trigonal As3Se2S [P-3m1] by PET-MAD-S 1.6 (machine-learned potential) -> formation energy per atom 0.24 eV/atom
tetragonal NaBaHfBiO6 [P4/nmm] by PBE -> configurational energy (F-43m ordering taken as zero) -4.040 meV per atom
rhombohedral WRuC [R3m] by PET-MAD-S 1.6 (machine-learned potential) -> lowest zone-center optical phonon frequency (negative if imaginary) 152.8 cm^-1
monoclinic NaMnMo2O8 [C2/c] by r²SCAN -> maximum local spin moment 3.720 μ_B
In3GaS4 [P3m1], on the lattice of In3GaSe4 by PBE+D3(BJ) -> nearest-neighbor distance averaged over all atoms 2.538 angstrom, ⟨d⟩ from the S site to its 3 NNs 2.538 angstrom
BaSrTi2O6 [Fm-3m], +1.5% biaxial strain in the (110) plane by PBE -> ρ 5.335 g/cm^3, nearest-neighbor distance averaged over all atoms 2.165 angstrom, shortest Sr–neighbor distance in the first coordination shell 2.797 angstrom, maximum first-shell bond length around strontium 2.863 angstrom, lattice strain Δd/d0 of the (110) planes -0.849 %
CuPt-type InAlP2 by HSE06@PBE -> theoretical energy gap 2.06 eV; vs expt.: Al0.5In0.5P (alloy, F-43m): smallest direct gap = 2.61 eV (film, 6e+17 carriers per cm³, p-type cladding layer in laser structure, photoreflectance)
monoclinic NiTi [P21/m], -1.5% biaxial strain in the (010) plane by PBE -> density of states within about 0.2 eV of the Fermi energy 0.736 states/eV per atom, average band velocity magnitude at EF 1.941 10⁵ m/s, strain energy 3.454 meV per atom, ⟨σ∥⟩ (tension positive) -2.832 GPa